Computed values

(001)-oriented Ge2Si3 surface in C2/c, H-terminated 9.3 Å slab / PBEsol / γ (relative to bulk and molecular H2): 0.306 J/m2
Ti2Co3Sn2 in R3m, Fe substituting for Co (site 2 of 3), 1 in 12 / PBEsol / substitution energy: 0.2 eV
Ba2Ag4SbAs3 in C222, Sn substituting for As (5-fold site), 1 in 9 / PBEsol / substitution energy: 0.6 eV
(001)-oriented YNiAl3 surface in Pnma, 5.3 Å thick film / PBEsol+DMFT / largest paramagnetic-state d-shell local moment at long times: 0.030 μ_B / largest unscreened (instantaneous) d-shell local moment: 0.928 μ_B / quasiparticle mass enhancement factor m*/m_b: 1.048
(001)-oriented TiTaB3 surface in Cmcm, 7.7 Å thick film / r2SCAN+SOC / work function φ: 4.3 eV
Sr2FeNbO6 in P21/c / HSE06 (remark: not the ground state) / calculated energy band gap: 2.8 eV [expt.: Sr2FeNbO6 (cubic double perovskite, Fm-3m): band gap 2.06 eV]
W2Mo8Cr in C2/m / PBEsol / near-Fermi-level density of states (DOS, window half-width ≈ 0.4 eV): 0.661 states/eV per atom / shear modulus (VRH average): 127.2 GPa / Hill-averaged Young's modulus: 332.1 GPa / isotropic Poisson ratio (VRH): 0.306 / isotropic aggregate V_P: 6.183 km/s / transverse sound velocity v_t of the polycrystalline aggregate: 3.269 km/s
magnesium gallium selenide (MgGa2Se4) in P-42m / r2SCAN / V/N: 25 Å3/atom
VNi2Ga in Fm-3m, (110) surface, 8.1 Å film / mBEEF / near-Fermi-level density of states (DOS, window half-width ≈ 0.2 eV): 0.909 states/eV per atom
K2Zn3O4 in C2/c, neutral Zn vacancy (site 1 of 2), 36-atom supercell, referenced to the pure elements / MACE-MPA-0 (machine-learned potential) / formation enthalpy: 3.1 eV
In4N3P in P3m1, neutral In vacancy (site 2 of 4), 32-atom cell / r2SCAN / near-Fermi-level density of states (DOS, window half-width ≈ 0.4 eV): 0.240 states/eV per atom
Mg2Al3GaGe2N8 in Cm / PET-OMAD-S (machine-learned potential) / shear modulus (VRH average): 90.43 GPa / Hill-averaged Young's modulus: 228.6 GPa / maximum zone-centre phonon frequency ω_max of the modelled cell: 798.2 cm-1 / energy of mixing ΔE_mix (reference states: MgGa2GeN4 and MgAl2GeN4, both in space group Amm2): 0.495 meV/atom / isotropic Poisson ratio (VRH): 0.264 / isotropic aggregate V_P: 8.207 km/s
CaIn2Te4 in Cccm, Bi-for-Te substitution (site 2 of 2), substituted fraction x = 1/16 / PBEsol / net spin magnetisation per cell: 1 μ_B / max. atomic spin moment m_s: 0.274 μ_B
(100)-oriented Pb4SnSe2Te3 surface in I4mm, 8.9 Å thick film / MACE-MPA-0 (machine-learned potential) / E_surf: 0.2 J/m2
Nb3Ru7Ir2 in P-4m2 / r2SCAN+D3(BJ)-ATM / near-Fermi-level density of states (DOS, window half-width ≈ 0.4 eV): 0.928 states/eV per atom
Mg2CrMn3S8 in R-3m, neutral Mn vacancy, supercell size: 28 atoms / PBEsol / near-Fermi-level density of states (DOS, window half-width ≈ 0.4 eV): 0.528 states/eV per atom / spin polarization near the Fermi level: -29.11 % / net spin magnetisation per cell: 18.48 μ_B / max. atomic spin moment m_s: 2.717 μ_B
La2Sn5 in P2/m / HSE06 / near-Fermi-level density of states (DOS, window half-width ≈ 0.4 eV): 0.392 states/eV per atom
CoZnSb in F-43m, neutral Co vacancy, supercell size: 24 atoms / PBEsol+DMFT / largest paramagnetic-state d-shell local moment at long times: 0.233 μ_B / largest unscreened (instantaneous) d-shell local moment: 1.338 μ_B
(11-20)-oriented WRuNiSi3 surface in R3m, 5.8 Å thick film / r2SCAN / work function φ: 4.7 eV
BaGa2Si2 in Cmcm, (100) surface, 6.4 Å film / r2SCAN / work function φ: 3.7 eV
Co3NiPt4 in P1 / HSE06 / magnetic moment per atom: 1.1 μB/atom
NbSe5 in Cmcm, sheet, 3 layers / BEEF-vdW / near-Fermi-level density of states (DOS, window half-width ≈ 0.2 eV): 0.332 states/eV per atom
Y3Sc2In3N8 in Cm, neutral Y on the In site (site 3 of 3), supercell size: 32 atoms / HISS / calculated max. energy gap near E_F: 2.568 eV / calculated energy gap between occupied and unoccupied states: 2.568 eV
Cd2HgSe2Te in Cm, As-for-Se substitution (site 3 of 4), substituted fraction x = 1/12 / HSE06 (remark: doubtful: it includes the strain energy of another functional's geometry) / substitution energy: 2.1 eV